Calculated properties

tetragonal Rb2Sn2O3 [P42/nnm] | TASK | excess of the minimum direct energy gap over Eg (DFT, TASK functional) 0.00 eV
monoclinic Ag2Zn2GeSiTe6 [P21] | TASK | excess of the minimum direct energy gap over Eg (DFT, TASK functional) 0.05 eV
NaLi2In3Se3S3 [P31m] | TASK | excess of the minimum direct energy gap over Eg (DFT, TASK functional) 0.58 eV
trigonal NaLi2Ca3Mg3SbAs2Te3 [P3m1] | TASK | excess of the minimum direct energy gap over Eg (DFT, TASK functional) 0.67 eV
2H-MoSe2 | TASK | excess of the minimum direct energy gap over Eg (DFT, TASK functional) 0.39 eV
zinc-blende GeC [F-43m] | TASK | excess of the minimum direct energy gap over Eg (DFT, TASK functional) 1.85 eV
orthorhombic MgZnNBr [Pna21] | TASK | excess of the minimum direct energy gap over Eg (DFT, TASK functional) 0.00 eV
rhombohedral SnGeO3 [R-3] | TASK | excess of the minimum direct energy gap over Eg (DFT, TASK functional) 0.48 eV
Al2HfO5 [Cmcm] | TASK | excess of the minimum direct energy gap over Eg (DFT, TASK functional) 0.13 eV
rhombohedral NaY2InS4 [R-3m] | TASK | excess of the minimum direct energy gap over Eg (DFT, TASK functional) 0.71 eV
diamond cubic Si [Fd-3m] | TASK | excess of the minimum direct energy gap over Eg (DFT, TASK functional) 1.76 eV
trigonal Ga3AlTeSe3 [P3m1] | TASK | excess of the minimum direct energy gap over Eg (DFT, TASK functional) 0.47 eV